DFT results

According to r²SCAN+rVV10, the reaction Mo(CO)6 → Mo(CO)5* + CO at a full inhibitor layer of ethanol (bound by EtOH + OH* → C2H5O* + H2O; 5.4 per nm²), less one molecule per cell, on amorphous Al2O3 with 7.2 OH per nm² (1.11 nm² cell) (remark: an unconfirmed saddle; one patch of a glass that a learned potential made; the slab has a lower form) has a reacting Mo-O distance at the transition state of 2.67 Å and a reacting Mo-C distance at the transition state of 2.63 Å. At the r²SCAN+rVV10 level, the reaction [CH3O3S]* + Mo(CO)6 → [CH3O3S]Mo(CO)5* + CO at a full inhibitor layer of methanesulfonic acid (bound by MeSO3H → CH3SO3* + ½ H2; 5.9 per nm²), less one molecule per cell, on clean (110) surface of molybdenum (simulation cell cross-section 1.54 nm²) (remark: the reference layer relaxed to a lower form) shows a reacting Mo-O distance at the transition state of 3.02 Å and a reacting Mo-C distance at the transition state of 3.23 Å. According to r²SCAN+rVV10, the reaction MoCl5 → MoCl4* + Cl* at a full inhibitor layer of 3-hexyne (bound by hexyne + H* → C6H11*; 2.5 per nm²) on a-HfO$_2$ (6.7 OH/nm²) (simulation cell cross-section 1.19 nm²) (remark: an unconfirmed saddle; includes a rearrangement of the surface; one patch of a glass that a learned potential made) has a reacting Mo-O distance at the transition state of 2.91 Å, a reacting Cl-Hf distance at the transition state of 5.20 Å, a reacting Mo-Cl distance at the transition state of 2.37 Å and a reacting O-Hf distance at the transition state of 2.10 Å. According to r²SCAN+rVV10, the reaction [C2H3O2]* + Mo(CO)6 → [C2H3O2]Mo(CO)5* + CO at a full inhibitor layer of acetic acid (bound by AcOH + OH* → C2H3O2* + H2O; 3.4 per nm²), less one molecule per cell, on a-SiO$_2$ (4.1 OH/nm²) (simulation cell cross-section 1.45 nm²) (remark: one patch of a glass that a learned potential made; the slab has a lower form) has a reacting Mo-O distance at the transition state of 2.64 Å and a reacting Mo-C distance at the transition state of 2.84 Å. According to r²SCAN+rVV10, the reaction [O]* + MoCl5 → Cl* + [O]MoCl4 at a full inhibitor layer of butanoic acid (bound by nPrCOOH → C4H7O* + O* + ½ H2; 4.0 per nm²) on clean (110) surface of tungsten (simulation cell cross-section 1.48 nm²) (remark: an unconfirmed saddle) has a reacting Mo-O distance at the transition state of 3.23 Å, a reacting Mo-Cl distance at the transition state of 2.36 Å, a reacting Cl-W distance at the transition state of 2.73 Å and a reacting O-W distance at the transition state of 2.04 Å. According to r²SCAN+rVV10, the reaction [C5H7O2]* + MoO2Br2 → Br* + [C5H7O2]MoO2Br at a full inhibitor layer of acetylacetone (enol) (bound by Hacac + NH2* → C5H7O2* + NH3; 3.4 per nm²), less one molecule per cell, on NH$_2$/NH-terminated amorphous Si$_3$N$_4$ (4.3 NH$_2$/nm², 4.3 NH/nm²) (simulation cell cross-section 1.16 nm²) (remark: one patch of a glass that a learned potential made; the slab has a lower form) has a reacting Mo-O distance at the transition state of 2.22 Å, a reacting Br-Si distance at the transition state of 2.75 Å, a reacting Mo-Br distance at the transition state of 2.63 Å and a reacting O-Si distance at the transition state of 2.10 Å. According to r²SCAN+rVV10, the reaction MoCl5 → MoCl4* + Cl* at a full inhibitor layer of bis(dimethylamino)dimethylsilane (bound by SiMe2(NMe2)2 + H* → SiC4H12N* + C2H7N; 2.0 per nm²) on amorphous TiO2 with 4.1 OH per nm² (1.46 nm² cell) (remark: one patch of a glass that a learned potential made) has a reacting Mo-O distance at the transition state of 2.15 Å, a reacting Cl-Ti distance at the transition state of 2.60 Å, a reacting Mo-Cl distance at the transition state of 2.40 Å and a reacting O-Ti distance at the transition state of 2.87 Å.